Formula	Space group	Case	Theory	Remark	Formation energy [eV]
Sc$_4$PtAu$_3$	Pmmm, orthorhombic	neutral Au$_\text{Sc}$ defect (next to 4 Au, 4 Pt and 6 Sc), 32-atom cell, from the pure elements	hybrid DFT (HSE06)	doubtful: it includes the strain energy of another functional's geometry	0.32
Ga$_4$P$_2$AsSb	P$\bar{4}$m2, tetragonal	neutral As$_\text{Ga}$ defect (next to 2 P and 2 Sb), 32-atom cell, from the pure elements	r2SCAN+D3(BJ)-ATM+SOC	doubtful: it includes the strain energy of another functional's geometry	2.09
ordered Zr$_{0.25}$Ti$_{0.75}$Pd$_3$	P4/mmm, tetragonal	neutral V$_\text{Pd}$ defect (site 3 of 5), 32-atom cell, from the pure elements	hybrid DFT (HSE06)	doubtful: it includes the strain energy of another functional's geometry	2.54
HgZn$_5$S$_3$Te$_3$	P3m1, trigonal	neutral Te$_\text{i}$ defect, 36-atom cell, from the pure elements	DFT (r2SCAN)	-	1.71
HfFe4Al	F-43m	neutral Hf vacancy, 24-atom cell, from the pure elements	hybrid DFT (HSE06)	doubtful: it includes the strain energy of another functional's geometry	2.73
BaZnCr$_2$O$_8$	R$\bar{3}$, rhombohedral	neutral V$_\text{O}$ defect (2-fold site), 36-atom cell, from the pure elements	DFT (r2SCAN)	-	3.01
Ta4NbWP6	Imm2	neutral Nb-on-Ta antisite (site 2 of 4), 36-atom cell, from the pure elements	DFT (PBEsol)	-	-0.17
GeSi7C7Sn	Cm	neutral Si vacancy (site 4 of 7), 48-atom cell, from the pure elements	DFT (r2SCAN)	-	1.29
KHfO$_3$	C2/m, monoclinic	neutral V$_\text{K}$ defect, 40-atom cell, from the pure elements	MACE-MPA-0 (machine-learned potential)	-	2.16
TaNb$_7$AsP$_7$	P2, monoclinic	neutral V$_\text{Nb}$ defect (site 5 of 5), 32-atom cell, from the pure elements	r2SCAN+SOC	doubtful: it includes the strain energy of another functional's geometry	4.76
GaAl$_6$P$_4$As$_3$	R3m, rhombohedral	neutral V$_\text{As}$ defect (site 1 of 3), 42-atom cell, from the pure elements	DFT (PBEsol)	-	3.71
Ti$_2$Ni$_3$Cu$_3$	R32, rhombohedral	neutral B$_\text{i}$ defect, 32-atom cell, from the pure elements	DFT (r2SCAN)	-	0.74
LuPdSn	P31m, trigonal	neutral V$_\text{Pd}$ defect (next to 3 Lu and 6 Sn), 27-atom cell, from the pure elements	DFT (PBEsol)	-	1.94
Ca$_2$PtPd$_3$Si$_4$	P$\bar{4}$m2, tetragonal	neutral Pt$_\text{Pd}$ defect (5-fold site), 40-atom cell, from the pure elements	DFT (r2SCAN)	-	-0.77
CoAuIn3	P3m1	neutral Co vacancy, 30-atom cell, from the pure elements	hybrid DFT (HSE06)	doubtful: it includes the strain energy of another functional's geometry	-0.60
CoAl$_3$	P4$_2$/mnm, tetragonal	neutral V$_\text{Co}$ defect, 32-atom cell, Al-rich	hybrid DFT (HSE06)	doubtful: it includes the strain energy of another functional's geometry	0.49